* magnesium oxide [P3m1, no. 156]: HSE06 calculated smallest direct gap 5.219 eV; vs experiment: MgO (cubic, Fm-3m): band gap = 7.5 eV
* YCu2Pb [Fm-3m, no. 225]: PET-OMAD-S (machine-learned potential) bulk modulus B_0 81 GPa
* K2PbBr4 [C2/m, no. 12]: optPBE-vdW (remark: doubtful: it relaxed to a cell whose proportions differ from the given one's by over 8%) enthalpy of formation -1.7 eV per atom
* MoCuAl4 [I4/mmm, no. 139], constrained to the TiCuAl4 lattice: LDA electronic density of states near the Fermi level (within about 0.2 eV) 0.156 states/eV per atom
* Zr2Nb5 [R-3m, no. 166]: SevenNet-l3i5 (machine-learned potential) (remark: doubtful: it relaxed to a cell whose proportions differ from the given one's by over 8%; without LO-TO splitting) highest-frequency Γ mode without LO–TO splitting 230 1/cm
* Ru3Ni [Pmm2, no. 25]: PBEsol room-temperature resistivity 14 uOhm cm
* SrMg2Rh [R3m]: HSE06 (remark: doubtful: it includes the strain energy of another functional's geometry) enthalpy of formation -0.3 eV per atom
* K2Zn2PAs [P-6m2]: PET-OMat-S (machine-learned potential) G_Hill 25.50 GPa, E_VRH 60.99 GPa, elastic stiffness coefficient c11 105.0 GPa, elastic stiffness coefficient c12 21.98 GPa, elastic stiffness coefficient c13 7.75 GPa, elastic stiffness coefficient c33 45.26 GPa
* Ag2HgPbSe2Te2 [Fmm2, no. 42]: r²SCAN density 6.761 g/cm3, mean nearest-neighbour (NN) spacing 2.690 Å, cell parameter a 8.847 Å, cell length b 9.088 Å, cell parameter along the c axis 12.67 Å, avg. NN distance at the Pb site (4 neighbors) 2.815 Å
* Mg3RhAl3Si2 [P-62m, no. 189]: PET-OMat-S (machine-learned potential) mean atomic volume 17 Å³/atom
* GaAl2P3 [P3m1, no. 156], +2% strain applied along the [0001] axis: HSE06@PBE calculated smallest direct gap 2.979 eV
* ordered Rb0.5K0.5NaSe0.5S0.5 [Imm2, no. 44]: r²SCAN density 2.738 g/cm3, mean nearest-neighbour (NN) spacing 3.004 Å, cell parameter a 6.684 Å, cell length b 6.703 Å, cell parameter along the c axis 15.25 Å, average distance from Se to its 4 nearest neighbors 2.910 Å